The (10-10) surface of SnNiSc (No. 189) (12.3 Å thick film) was studied in r2SCAN, where its surface energy per unit area equals 1.59 J m⁻².